ScTi2Ir2 intermetallic (Cmcm)
functional: r2SCAN
average Bader charge of Sc: 1.52 e
average Bader charge of Ti: 1.06 e
average Bader charge of Ir: -1.82 e

Ba4B8TeO19 (Cc)
functional: r2SCAN
average Bader charge of Ba: 1.66 e
average Bader charge of B: 2.43 e
average Bader charge of Te: 3.44 e
average Bader charge of O: -1.55 e

sodium plutonium molybdenum oxide NaPuMo2O8 (I-4)
functional: r2SCAN+U
average Bader charge of Na: 0.90 e
average Bader charge of Pu: 2.29 e
average Bader charge of Mo: 2.79 e
average Bader charge of O: -1.10 e

ZnMnTa2O8 (C2)
functional: r2SCAN+U
average Bader charge of Zn: 1.45 e
average Bader charge of Mn: 2.06 e
average Bader charge of Ta: 2.98 e
average Bader charge of O: -1.18 e

ZrAg2 intermetallic (I4/mmm)
functional: r2SCAN
average Bader charge of Zr: 1.47 e
average Bader charge of Ag: -0.74 e

LaYPd4Al2 intermetallic (P-6m2)
functional: r2SCAN
average Bader charge of La: 1.53 e
average Bader charge of Y: 1.76 e
average Bader charge of Pd: -1.52 e
average Bader charge of Al: 1.39 e

Hf2FeCoIr2In2 (P-4m2)
functional: r2SCAN
average Bader charge of Hf: 1.64 e
average Bader charge of Fe: -0.13 e
average Bader charge of Co: -0.28 e
average Bader charge of Ir: -1.81 e
average Bader charge of In: 0.38 e

C12H17KO (P21)
functional: r2SCAN+rVV10
average Bader charge of K: 0.86 e
average Bader charge of H: 0.01 e
average Bader charge of C: 0.03 e
average Bader charge of O: -1.30 e

sodium lanthanum yttrium telluride Na3LaY2Te6 (C2/m)
functional: r2SCAN+rVV10
average Bader charge of Na: 0.86 e
average Bader charge of La: 1.75 e
average Bader charge of Y: 1.88 e
average Bader charge of Te: -1.35 e

LaPtAu4 intermetallic (R3m)
functional: r2SCAN
average Bader charge of La: 1.75 e
average Bader charge of Pt: -0.49 e
average Bader charge of Au: -0.32 e

Ra2CeAg5S6 (C2/m)
functional: r2SCAN
average Bader charge of Ag: 0.33 e
average Bader charge of Ra: 1.53 e
average Bader charge of Ce: 1.86 e
average Bader charge of S: -1.09 e

VW5Mo6 intermetallic (Immm)
functional: r2SCAN
average Bader charge of V: 0.82 e
average Bader charge of W: -0.12 e
average Bader charge of Mo: -0.04 e

Sc4CBiSb (Cmcm)
functional: r2SCAN
average Bader charge of Sc: 1.51 e
average Bader charge of C: -2.32 e
average Bader charge of Bi: -1.80 e
average Bader charge of Sb: -1.92 e

Co4Ni2Rh3 (C2/m)
functional: r2SCAN
average Bader charge of Co: 0.24 e
average Bader charge of Ni: 0.00 e
average Bader charge of Rh: -0.32 e

La2MgRh3Ga4 (P-4m2)
functional: r2SCAN
average Bader charge of La: 1.53 e
average Bader charge of Mg: 1.51 e
average Bader charge of Rh: -1.24 e
average Bader charge of Ga: -0.21 e

manganese arsenide MnAs2 (Pnnm)
functional: r2SCAN
average Bader charge of Mn: 0.86 e
average Bader charge of As: -0.43 e

La11Zn4Al9 intermetallic (Cmmm)
functional: r2SCAN
average Bader charge of La: 1.10 e
average Bader charge of Zn: -1.02 e
average Bader charge of Al: -0.88 e

Rb2PdBr2Cl2 (Pmm2)
functional: r2SCAN+rVV10
average Bader charge of Rb: 0.86 e
average Bader charge of Pd: 0.54 e
average Bader charge of Br: -0.51 e
average Bader charge of Cl: -0.61 e

Y3Cu2Zn9 intermetallic (Immm)
functional: r2SCAN
average Bader charge of Y: 1.64 e
average Bader charge of Cu: -0.41 e
average Bader charge of Zn: -0.46 e

thallium calcium fluoride Tl4Ca3F10 (I4/mmm)
functional: r2SCAN
average Bader charge of Tl: 0.86 e
average Bader charge of Ca: 1.66 e
average Bader charge of F: -0.84 e

CaB12C2 (Imma)
functional: r2SCAN
average Bader charge of Ca: 1.42 e
average Bader charge of B: 0.17 e
average Bader charge of C: -1.70 e

FeRuPtGa intermetallic (F-43m)
functional: r2SCAN
average Bader charge of Fe: 0.77 e
average Bader charge of Ru: -0.38 e
average Bader charge of Pt: -1.06 e
average Bader charge of Ga: 0.67 e

Sb3TeI7 (P3m1)
functional: r2SCAN+rVV10
average Bader charge of Sb: 0.95 e
average Bader charge of Te: -0.32 e
average Bader charge of I: -0.36 e

Sc3Ag4Zn4 intermetallic (Immm)
functional: r2SCAN
average Bader charge of Sc: 1.53 e
average Bader charge of Ag: -0.74 e
average Bader charge of Zn: -0.41 e

SrPdAg3 (P21/m)
functional: r2SCAN
average Bader charge of Sr: 1.37 e
average Bader charge of Pd: -0.70 e
average Bader charge of Ag: -0.22 e

ZrTi2Rh2In3 intermetallic (Amm2)
functional: r2SCAN
average Bader charge of Zr: 1.48 e
average Bader charge of Ti: 1.37 e
average Bader charge of Rh: -1.57 e
average Bader charge of In: -0.36 e

SrHo2O4 (Pnma)
functional: r2SCAN
average Bader charge of Sr: 1.57 e
average Bader charge of Ho: 2.14 e
average Bader charge of O: -1.46 e

CaAgZnAl intermetallic (F-43m)
functional: r2SCAN
average Bader charge of Ca: 1.30 e
average Bader charge of Ag: -0.92 e
average Bader charge of Zn: -0.59 e
average Bader charge of Al: 0.22 e

Sc2Rh4GeSi (Amm2)
functional: r2SCAN
average Bader charge of Sc: 1.61 e
average Bader charge of Rh: -0.96 e
average Bader charge of Ge: 0.07 e
average Bader charge of Si: 0.53 e

potassium silver iodide K2AgI4 (P21/m)
functional: r2SCAN+rVV10
average Bader charge of K: 0.84 e
average Bader charge of Ag: 0.30 e
average Bader charge of I: -0.49 e

barium platinum silicide BaPt3Si (P4mm)
functional: r2SCAN
average Bader charge of Ba: 1.32 e
average Bader charge of Pt: -0.92 e
average Bader charge of Si: 1.46 e

GaGeAsS (P3m1)
functional: r2SCAN+rVV10
average Bader charge of Ga: 0.99 e
average Bader charge of Ge: 0.23 e
average Bader charge of As: -0.32 e
average Bader charge of S: -0.89 e